Calculated properties

## O vacancy with 2 added H atoms near the amorphous Al2O3/amorphous InGa3Zn2O8 interface, in the amorphous InGa3Zn2O8, 1.1 Å away from interface 1
r²SCAN results
remark: one site in one model; a lower structure may be missing; the passivant doesn't stay bonded at the defect; includes a wider rearrangement of the stack; not checked against measurements
binding energy (positive if bound) relative to 2 separate atoms of interstitial H 5.5 Å into the amorphous InGa3Zn2O8 (Fermi level at the VBM of amorphous InGa3Zn2O8): -1.41 eV
binding energy (positive if bound) relative to 2 separate atoms of interstitial H 5.5 Å into the amorphous InGa3Zn2O8 (Fermi level at mid-gap of amorphous InGa3Zn2O8): -1.41 eV